alpha-quartz silica (P3_221), nitrogen atom occupying an oxygen lattice site next to a carbon atom occupying a silicon lattice site, charge 0, C1 symmetry, atom: the defect's C, with 3 O and 1 N as neighbours by DFT-r2SCAN => Einstein wavenumber ν̃_E in the stiffest direction with the remaining atoms held fixed 976 cm^-1, Einstein wavenumber along the intermediate principal axis (all other atoms fixed) 920 cm^-1, lowest principal Einstein frequency of the atom with the rest of the lattice held fixed 849 cm^-1
β-Si3N4 (P63/m), interstitial O, charge 0, Cs symmetry, atom: the defect's O, with 1 N and 1 Si as neighbours by PBEsol at r²SCAN's lattice => Einstein wavenumber ν̃_E in the stiffest direction with the remaining atoms held fixed 642 cm^-1
diamond cubic silicon (Fd-3m), hydrogen in an interstitial position next to substitutional platinum, charge 0, Cs symmetry, atom: the defect's H, with 1 Pt as neighbours by DFT-r2SCAN => Einstein wavenumber ν̃_E in the stiffest direction with the remaining atoms held fixed 1986 cm^-1, Einstein wavenumber along the intermediate principal axis (all other atoms fixed) 557 cm^-1, lowest principal Einstein frequency of the atom with the rest of the lattice held fixed 552 cm^-1
4H-silicon carbide (P6_3mc), interstitial carbon next to interstitial carbon, 4H polytype, charge +2, Cs symmetry, atom: one of the defect's two C, with 2 C and 1 Si as neighbours by DFT-r2SCAN => Einstein wavenumber ν̃_E in the stiffest direction with the remaining atoms held fixed 1511 cm^-1, Einstein wavenumber along the intermediate principal axis (all other atoms fixed) 729 cm^-1, lowest principal Einstein frequency of the atom with the rest of the lattice held fixed 375 cm^-1